{"compound": "ordered In0.5Al0.5Sb", "space_group": "No. 31", "method": "SevenNet-l3i5+D3(BJ) (machine-learned potential)", "average volume per atom [Å³/atom]": 31.8}
{"compound": "GeVCSn", "space_group": "No. 156", "method": "r²SCAN+rVV10", "remark": "not the ground state", "DOS within ~0.2 eV of EF [states/eV per atom]": 0.566, "average vF [10⁵ m/s]": 3.370, "spin polarisation near the Fermi level [%]": 21.91, "highest spin moment of any atom [μB]": 1.553}
{"compound": "wurtzite AlN", "space_group": "P63mc", "system": "+3.6% shear strain between [0001] and [1-100]", "method": "MEAM (force field)", "E_strain [meV/atom]": 2.882, "shear stress τ [GPa]": 2.435}
{"compound": "BaNi2GeSi", "space_group": "No. 107", "method": "PBE", "DOS within ~0.2 eV of EF [states/eV per atom]": 0.584}